Computed values

crystal, space group, functional, result, experiment
hexagonal-diamond Ge, P63/mmc, PET-OMAD-S (machine-learned potential), elastic constant C44 37.02 GPa; Poisson's ratio (Hill average) 0.218; Vickers hardness (empirical estimate) 6.322 GPa; longitudinal speed of sound in a polycrystal 4.683 km/s; transverse speed of sound in a polycrystal 2.811 km/s; elastic Debye temperature 326.7 K, "Ge (Fd-3m): microindentation hardness = 800 kgf/mm² (single crystal), longitudinal speed of sound = 5.41 km/s, Debye temperature = 366 K; Ge (cubic, Fd-3m): transverse speed of sound = 3.2 km/s; Ge (diamond cubic, Fd-3m): Poisson's ratio = 0.278 (125 to 375 K)"
zhangpeishanite (BaFCl), -, PBEsol, hole mass (harmonic mean over directions) 1.445 m_e, -